Computed values

r2SCAN predicts that O₈Si₃Sn (space group Immm, orthorhombic) (uniaxial strain ∥ [100]: -1.5%) has a calculated smallest direct gap of 4.695 eV. HSE06 gives AlSc₃Te₆ (space group R3̄, rhombohedral) a calculated smallest direct gap of 1.553 eV. HISS predicts that C16H24Cl2N2O4 (space group P-1) (+1% biaxial strain in the (001) plane) has a calculated smallest direct gap of 2.962 eV. HSE06 predicts that As₄Be₂GeSi (space group I4̄, tetragonal) has a calculated smallest direct gap of 1.748 eV. r2SCAN0 predicts that H₅InNa₂ (space group P4/mmm, tetragonal) has a calculated smallest direct gap of 2.653 eV. PBEsol predicts that AlNaTe₂ (space group I4̄2d, tetragonal) has a calculated smallest direct gap of 2.135 eV. r2SCAN gives SrSnOSe2 (space group P212121) a calculated smallest direct gap of 2.072 eV. MS2 gives MgCd2Hg2Te5 (space group I-4m2) (-2% uniaxial strain along [001]) a calculated smallest direct gap of 0.502 eV.